Calculated properties

| formula | space group | method | remark | ΔE_mix vs. Cmmm HfSiO4 and Cmmm HfGeO4 [meV/atom] |
|---|---|---|---|---|
| Hf2SiGeO8 | Immm, No. 71 | DFT (PBE) | doubtful: the cell and its end members may not have kept one structure | 0.468 |